DFT results

| crystal | space group | functional | electronic density of states near the Fermi level (within about 0.4 eV) [states/eV per atom] |
|---|---|---|---|
| cubic Cu₉In₄ | No. 215 | MN12-SX | 0.148 |
| rhombohedral HfNb₃O₈ | No. 166 | optB86b-vdW | 0.811 |